PBEsol predicts that Cl_Ni at the Σ5 (310)[001] STGB of CsCl-type NiAl (one solute atom per 0.78 nm²) (remark: not checked against measurements; the solute relaxes over 1 Å off that site) has an energy of the solute at its most stable segregation site minus that on a substitutional site in bulk NiAl of -1.73 eV.